Crystal & System & Theory & Remark & Bond length O-W [Å] & Bond length O-Al (to the surface) [Å] & Height above the adsorbate-free surface's top heavy atom [Å] \\
\hline
bare α-Al2O3(0001) & O atom (bonded to W, and to Al of the surface) of intact adsorbed WOCl4, coverage 0.73 per nm² & r2SCAN+rVV10 & partly dissociated, with a bond stretched by over 18%; at best metastable, as a reacted form is lower; a bond of the surface opens & 1.74 & 1.91 & 2.1 \\